formula  system  theory  remark  relative energy of the final state (zero: separated neutral site and H2 gas molecule) [eV]
an O vacancy near the interface of orthorhombic HfO2(100) on amorphous SiO2  5.8 Å into the orthorhombic HfO2 from interface 1, total charge 0, reaction: among the atoms of the O vacancy + H2, a step that breaks Hf-H and forms Hf-H and Hf-H  RPBE  one path at one site in one model; not checked against measurements  -0.75